Simulation summary

Calculations on adsorbed HCOOH splitting into adsorbed HCO and OH on Ir(111) predosed with 1.2 (EtCp) per nm² (1.61 nm² cell) with harmonic transition-state theory on rev-vdW-DF2 (remark: this method missed its lab check on clean surfaces' barriers) yield a log10 of the forward rate constant in s⁻¹ at 200 °C of 8.9, a log10 of the forward rate constant in s⁻¹ at 300 °C of 9.3, a log10 of the forward rate constant in s⁻¹ at 400 °C of 9.7 and a base-10 logarithm of the per-site reverse rate constant in s⁻¹ at 300 °C and unit coverages of 9.3.